Computed values

When RbLuZnSe3 (Cmcm) is calculated with r²SCANh (remark: without LO-TO splitting), the highest phonon wavenumber at q = 0 (without LO–TO splitting) is 240 cm⁻¹.
We ran r²SCANh on LiNbO3-type magnesium metastannate (remark: without LO-TO splitting) and found that its highest phonon wavenumber at q = 0 (without LO–TO splitting) is 719 cm⁻¹.